DFT results

[PBEsol] Pb2Ta15O32 (space group R-3): density of states within about 0.4 eV of the Fermi level = 0.176 states/eV per atom, highest zone-centre vibration of the computed cell = 895.5 cm⁻¹
[HSE12] ZrSnS3Te (space group P3m1), neutral Li interstitial, 24-atom cell: density of states within about 0.4 eV of the Fermi level = 0.168 states/eV per atom
[HSE06] D022 tantalum trialuminide, substitutional Be on the Al site (site 1 of 2), 1 out of 27: density of states within about 0.4 eV of the Fermi level = 0.158 states/eV per atom
[PBEsol] monoclinic Sc5Sb2P2Se (space group C2/m, no. 12): density of states within about 0.4 eV of the Fermi level = 0.273 states/eV per atom, energy of mixing from Sc5Sb4Se and Sc5P4Se in the I4/m structure = 47.33 meV/atom
[PBEsol] triclinic Ag7Al3 (space group P1, no. 1), neutral missing Al atom (site 1 of 3), periodic cell with 30 atoms: density of states within about 0.4 eV of the Fermi level = 0.291 states/eV per atom
[optB86b-vdW] cubic perovskite BaNbO3: density of states within about 0.4 eV of the Fermi level = 0.254 states/eV per atom
[HSEsol] monoclinic Ru6ZnSi5 (space group C2/m, no. 12), neutral missing Si atom (site 2 of 3), periodic cell with 24 atoms: density of states within about 0.4 eV of the Fermi level = 0.424 states/eV per atom
[PBEsol] rhombohedral ZrTi4N2 (space group R-3m, no. 166), neutral missing Ti atom (site 1 of 2), periodic cell with 28 atoms: density of states within about 0.4 eV of the Fermi level = 0.847 states/eV per atom
[PBEsol] orthorhombic molybdenum borocarbide (space group Cmcm, no. 63), substitutional Si on the C site, 1 out of 8: density of states within about 0.4 eV of the Fermi level = 0.393 states/eV per atom
[r2SCAN] orthorhombic Sc3NiC4 (space group Immm, no. 71), substitutional Ti on the Sc site (8-fold site), 1 out of 12: density of states within about 0.4 eV of the Fermi level = 0.294 states/eV per atom
[PBEsol] orthorhombic V2W2CN3 (space group Fmm2, no. 42), neutral missing vanadium atom, periodic cell with 24 atoms: density of states within about 0.4 eV of the Fermi level = 0.292 states/eV per atom
[r2SCAN+SOC] La8Ag2Al (space group C2/m): density of states within about 0.4 eV of the Fermi level = 1.005 states/eV per atom
[PBEsol] La9In3O2 (space group P-3m1): density of states within about 0.4 eV of the Fermi level = 0.997 states/eV per atom
[PBEsol] orthorhombic GeSi8C3 (space group Pmm2, no. 25), neutral missing Si atom (site 2 of 5), periodic cell with 48 atoms: density of states within about 0.4 eV of the Fermi level = 0.197 states/eV per atom
[r2SCAN] Pd4Cu3As (space group I4/mmm), neutral As vacancy, 32-atom cell: density of states within about 0.4 eV of the Fermi level = 0.357 states/eV per atom
[r2SCAN] tetragonal Mg4Au5Al (space group P4/mmm, no. 123), neutral missing Al atom, periodic cell with 40 atoms: density of states within about 0.4 eV of the Fermi level = 0.258 states/eV per atom
[HSE06] tetragonal Y3Si2 (space group P4/mbm, no. 127), substitutional La on the Y site (4-fold site), 1 out of 18: density of states within about 0.4 eV of the Fermi level = 0.633 states/eV per atom
[rSCAN] trigonal InSb4Te7 (space group P-3m1, no. 164): density of states within about 0.4 eV of the Fermi level = 0.234 states/eV per atom
[PBEsol] Co3Pd2CuSe8 (space group R3m), neutral Co-on-Se antisite (next to 2 Co, 1 Cu and 1 Pd), 28-atom cell: density of states within about 0.4 eV of the Fermi level = 0.569 states/eV per atom, spin polarisation near the Fermi level = -20.52 %, net spin moment of the cell = 2.513 μB, largest spin moment on one atom = 1.879 μB
[r2SCAN+SOC] tetragonal Sc2IrPd3Si4 (space group P-4m2, no. 115), neutral missing Ir atom, periodic cell with 40 atoms: density of states within about 0.4 eV of the Fermi level = 0.420 states/eV per atom
[PBEsol+D3(BJ)] Si4CGe3 (space group Pmm2): density of states within about 0.4 eV of the Fermi level = 0.090 states/eV per atom
[PBEsol] MgYSn2 (space group I-42m), neutral Mg vacancy, 32-atom cell: density of states within about 0.4 eV of the Fermi level = 0.361 states/eV per atom
[LDA] TaV2Ga (space group P4/mmm), Sn substituting for Ga, 12.5% Sn: density of states within about 0.4 eV of the Fermi level = 0.894 states/eV per atom
[PBEsol] monoclinic Sc5As4Se (space group C2/m, no. 12), substitutional Bi on the As site (site 2 of 2), 1 out of 12: density of states within about 0.4 eV of the Fermi level = 0.242 states/eV per atom